Formula; Symmetry; Functional; Remark; Alloy formation enthalpy from the Pmn21 parent compounds Hg4S3Se and Hg4S3Te [meV/atom]
Hg8S6TeSe; #6; LDA; doubtful: it includes the strain energy of another functional's geometry; 1.597